DFT results

| Formula | Case | Method | Remark | AR_↑ [fΩ m²] | Spin-down areal resistance [fΩ m²] |
|---|---|---|---|---|---|
| Ru at the Σ5 (310)[001] symmetric tilt grain boundary of Cu (fcc) | substituting for Cu, 1.24 solute atoms per nm² | PBEsol + Landauer transport | the same calculation in r2SCAN missed its lab check on pure metals' clean boundaries; what a magnetic solute adds depends strongly on the functional; the functionals differ on the solute's moment; may not be converged; its magnetic state is unsure | 0.625 | 0.625 |
| 28.6 O atoms per nm² between two CsCl-type RuAl(110) crystals | listed from the bottom up, close-packed rows parallel | LDA + Landauer transport | the same calculation in r2SCAN missed its lab check on sharp joins of pure metals; an idealized interface; tunneling, so only an order of magnitude; its magnetic state is unsure; a lower structure may exist | 357 | 357 |
| Mn at the symmetric (10-11)[1-210] tilt GB in Ru (hcp) | substituting for Ru, 7.6 solute atoms per nm² | r2SCAN + Landauer transport | this method missed its lab check on pure metals' clean boundaries; the functionals differ widely on the added resistance; what a magnetic solute adds depends strongly on the functional; the functionals differ on the solute's moment; may not be converged | 0.772 | 1.23 |
| Co at the Σ11 (113)[1-10] symmetric tilt grain boundary in fcc Rh | substituting for Rh, 8.35 solute atoms per nm² | r2SCAN + Landauer transport | this method missed its lab check on pure metals' clean boundaries; what a magnetic solute adds depends strongly on the functional; may not be converged | 0.873 | 0.814 |